## ordered Hf0.5Ti0.5O2 (P21/m), N-for-O substitution (N_O) (next to 1 Ti), 1 in 32
HSE results
remark: doubtful
theoretical widest gap near the Fermi level: 2.417 eV
expt.: Hf0.5Ti0.5O2 (orthorhombic, Pbcn): optical gap = 3.42 eV (film, annealed, indirect allowed transition, XPS Hf:Ti 0.38:0.62, optical absorption)

## tetragonal SrC2, neutral vacancy on the C sublattice (V_C), 24-atom cell
HSE results
theoretical widest gap near the Fermi level: 1.234 eV
theoretical gap between filled and empty levels: 0.674 eV
net spin moment of the cell: 2 μB
largest spin moment on one atom: 0.726 μB

## SrZrNb2O8 (C2), As-for-O substitution (As_O) (site 1 of 4), 12.5% As
revPBE results
theoretical widest gap near the Fermi level: 0.927 eV
theoretical gap between filled and empty levels: 0.000 eV

## ordered PbZr0.5Ti0.5O3 (P4mm), In-for-Pb substitution (In_Pb), 1 in 6
r²SCAN+rVV10 results
theoretical widest gap near the Fermi level: 0.865 eV
theoretical gap between filled and empty levels: 0.865 eV

## demicheleite-(Cl) (BiSCl) (Pnma), neutral native Bi interstitial (Bi_i), 24-atom cell
PBE+D4 results
theoretical widest gap near the Fermi level: 0.996 eV
theoretical gap between filled and empty levels: 0.000 eV
expt.: undoped BiSCl (SbSI type, Pnma): band gap = 1.89 eV

## tetragonal HfO2
HSE03 results
theoretical widest gap near the Fermi level: 6.042 eV
theoretical gap between filled and empty levels: 6.042 eV
expt.: HfO2 (monoclinic, P21/c): band gap = 5.7 eV

## CuAu-I Ga0.5Al0.5As
HSE06@PBE results
theoretical widest gap near the Fermi level: 1.924 eV
theoretical gap between filled and empty levels: 1.924 eV

## LiBiHf2O6 (R3), Na-for-Li substitution (Na_Li), 1 in 4
GGA-PBEsol results
theoretical widest gap near the Fermi level: 3.104 eV
theoretical gap between filled and empty levels: 3.104 eV